First-principles data

formula & space group & functional & remark & formation energy [eV per atom] \\
\hline
rhombohedral ordered Mg$_{0.4}$Zn$_{0.6}$Te & R3m & r²SCAN & - & -0.74 \\
CaAg2Zn2 & I4/mmm & HSE06 & - & -0.17 \\
monoclinic ordered Ba$_{2}$Se$_{0.5}$S$_{2.5}$ & Cm & AM05 & doubtful: it includes the strain energy of another functional's geometry & -1.56 \\
rhombohedral Ba$_{2}$AgGa & R3m & PBEsol & - & -0.31 \\
Ba3Sc4O9 & R-3 & rVV10 & doubtful: it includes the strain energy of another functional's geometry & -3.47 \\
CsHI2 & I4/mcm & PBEsol & - & -0.98 \\
orthorhombic HfMoVN$_{3}$ & Imm2 & PET-OMat-S (machine-learned potential) & - & -1.02 \\
tetragonal CoNiCu$_{4}$ & P4/mmm & HSE06 & doubtful & 0.04 \\